Computed values

Si(111) surface with each topmost Si atom capped by one CH3, N atom (in N2O; bonded to N, and to C of the surface) of reacted N2O (turned into CH3N2O (with CH3 from the slab, on Si)), at a coverage of 0.87/nm² by r²SCAN+rVV10 (remark: other products may be lower) => d_N-N 1.22 Å, bond length between adsorbate N and surface C 1.46 Å, vertical distance above the highest heavy atom of the adsorbate-free surface 1.7 Å
cubic indium oxide, N_{O}–N_{O} center, charge state +3, C2 symmetry by PBEsol at r²SCAN's lattice => length of the defect's N-N bond 1.189 Å